First-principles data

* monoclinic hafnium oxide [P2$_{1}$/c, No. 14], pair made of La incorporated on the Hf sublattice and a Cu interstitial defect, net magnetization 1 μB (q = -1), 0 μB (q = -2): DD-r2SCAN (remark: one charge is never the lowest (negative U); such values missed their lab check) vertical transition energy for radiative electron capture, initial charge state -1 0.23 eV, E$_{abs}$ for electron photoemission to the conduction band from q = -2 (vertical) 2.27 eV
* baddeleyite (zirconia), Mg incorporated on the Zr sublattice, net magnetization 1 μB (q = -1), 0 μB (q = -2): HISS (remark: one charge is never the lowest (negative U); the host also self-traps holes; such values missed their lab check) vertical emission energy for radiative hole capture at charge state -2 0.13 eV, Franck-Condon photoionization energy for hole release from charge -1 3.21 eV
* 4H-SiC [P63mc], F on C's site next to a vacancy of C, on the quasi-cubic site of C and the quasi-cubic site of C, net spin 0 μB at charge +3 and 1 μB at charge +2, in a metastable form at charge +3: HISS (remark: such values missed their lab check) vertical transition energy for radiative electron capture, initial charge state +3 1.80 eV, E$_{abs}$ for electron photoemission to the conduction band from q = +2 (vertical) 3.05 eV, vertical emission energy for radiative hole capture at charge state +2 0.63 eV, Franck-Condon photoionization energy for hole release from charge +3 1.88 eV
* wurtzite gallium nitride [P6$_{3}$mc, No. 186], pair made of Ca incorporated on the Ga sublattice and P incorporated on the N sublattice, total magnetic moment 0 μB for q = +1 and 1 μB for q = 0, metastable configuration at q = 0: HISS (remark: a lower electronic state was found; such values missed their lab check) vertical transition energy for radiative electron capture, initial charge state +1 0.07 eV, Franck-Condon photoionization energy for hole release from charge +1 3.99 eV